[r2SCAN] LaAu2Zn3 [P6/mmm], on the lattice of LaRh2Zn3: ρab (phonon-limited, 300 K) = 35.95 μΩ·cm, c-axis ρe-ph at room temperature = 16.98 μΩ·cm, EPC constant λ = 1.001, mean free path le of conduction electrons at room temperature = 4.958 nm
[r2SCAN] WPt3Cu2 [P4/mmm] (remark: doubtful): ρab (phonon-limited, 300 K) = 11.39 μΩ·cm, c-axis ρe-ph at room temperature = 17.12 μΩ·cm, EPC constant λ = 0.316, mean free path le of conduction electrons at room temperature = 9.056 nm
[r2SCAN] MAX-phase Ti2AlN: ρab (phonon-limited, 300 K) = 16.12 μΩ·cm, c-axis ρe-ph at room temperature = 24.23 μΩ·cm, EPC constant λ = 0.280, mean free path le of conduction electrons at room temperature = 8.159 nm [expt.: resistivity = 34.3 μΩ cm (211 MAX phase, 300 K, sample b, residual resistivity ratio 2.8), resistivity = 34.3 μΩ cm (300 K, residual resistivity ratio 2.8)]
[r2SCAN] Ti6PtAs2 [P-62m]: ρab (phonon-limited, 300 K) = 103.8 μΩ·cm, c-axis ρe-ph at room temperature = 26.00 μΩ·cm, EPC constant λ = 0.423, mean free path le of conduction electrons at room temperature = 3.241 nm
[PBEsol] Hf4CoP [I422] (remark: doubtful): ρab (phonon-limited, 300 K) = 156.9 μΩ·cm, c-axis ρe-ph at room temperature = 117.1 μΩ·cm, EPC constant λ = 0.913, mean free path le of conduction electrons at room temperature = 1.405 nm
[r2SCAN] YNi2Cu4 [I4/mmm] (remark: doubtful): ρab (phonon-limited, 300 K) = 10.66 μΩ·cm
[r2SCAN] ordered Hf1.5Ti0.5Pd [P4mm]: ρab (phonon-limited, 300 K) = 18.69 μΩ·cm, c-axis ρe-ph at room temperature = 30.87 μΩ·cm, EPC constant λ = 0.389, mean free path le of conduction electrons at room temperature = 7.163 nm
[PBEsol] Sr2GaO4 [I4/mmm] (remark: doubtful): ρab (phonon-limited, 300 K) = 186.0 μΩ·cm, c-axis ρe-ph at room temperature = 245.4 μΩ·cm, EPC constant λ = 0.724, mean free path le of conduction electrons at room temperature = 1.815 nm
[PBEsol] Y4HfRu [P4/mmm], on the lattice of Sc4HfRu: ρab (phonon-limited, 300 K) = 43.69 μΩ·cm, c-axis ρe-ph at room temperature = 72.08 μΩ·cm, EPC constant λ = 0.921, mean free path le of conduction electrons at room temperature = 2.498 nm
[r2SCAN] Hf4Al [I4/m] (remark: doubtful): ρab (phonon-limited, 300 K) = 100.9 μΩ·cm, c-axis ρe-ph at room temperature = 116.4 μΩ·cm, EPC constant λ = 1.032, mean free path le of conduction electrons at room temperature = 1.453 nm
[r2SCAN] Nb6CN5 [P-6m2]: ρab (phonon-limited, 300 K) = 18.95 μΩ·cm, c-axis ρe-ph at room temperature = 65.81 μΩ·cm, EPC constant λ = 0.205, mean free path le of conduction electrons at room temperature = 11.10 nm
[PBEsol] BaLuPd2P2 [P-3m1], on the lattice of BaLaPd2P2: ρab (phonon-limited, 300 K) = 16.60 μΩ·cm, c-axis ρe-ph at room temperature = 1583 μΩ·cm, EPC constant λ = 0.306, mean free path le of conduction electrons at room temperature = 11.15 nm